Simulation summary

CaMgAuAl in C2/m, No. 12 by DFT-LDA (remark: doubtful: it includes the strain energy of another functional's geometry) => formation energy -0.58 eV/atom
Nb2PdS6 in C2/m by r2SCAN+D3(BJ) => formation energy -1.04 eV/atom
Lu2O2Se in P63/mmc, No. 194 by r2SCAN+D3(BJ) => formation energy -3.41 eV/atom
MnPd3Ga2 in P4/mmm, No. 123 by DFT (PBEsol) => formation energy -0.45 eV/atom
MgPb3S4 in R-3m, No. 166 by DFT (PBEsol) => formation energy -0.74 eV/atom
AlNbO4 in I41md, No. 109 by r2SCAN+D3(BJ) => formation energy -3.06 eV/atom
Sr4Zn4Bi3AsF4 in I4mm, No. 107 by r2SCAN+D3(BJ) (remark: doubtful: it includes the strain energy of another functional's geometry) => formation energy -1.93 eV/atom
Y2Sc4Sn3O2 in I4/mmm, No. 139 by optB88-vdW (remark: doubtful: it includes the strain energy of another functional's geometry) => formation energy -1.71 eV/atom
LaTi2Ga4 in I4/mmm, No. 139 by DFT (PBEsol) => formation energy -0.53 eV/atom
TiTa2NbC4 in P4/mmm by PET-OMat-S (machine-learned potential) => formation energy -0.71 eV/atom
Mn3ReAl2 in Amm2, No. 38 by DFT-LDA (remark: doubtful: it includes the strain energy of another functional's geometry) => formation energy -0.26 eV/atom
YCuSnS3 in Ama2 by LAK (remark: doubtful: it includes the strain energy of another functional's geometry) => formation energy -1.24 eV/atom
InGa4P3NSb in Cm, No. 8 by r2SCAN meta-GGA => formation energy -0.28 eV/atom
Ta4NbW3Ir2 in Amm2, No. 38 by r2SCAN meta-GGA => formation energy -0.28 eV/atom
HfGeTe in P4/nmm, No. 129 by DFT (PBEsol) => formation energy -0.74 eV/atom
SrLa2SnO6 in P21/c, No. 14 by r2SCAN+D3(BJ) => formation energy -2.99 eV/atom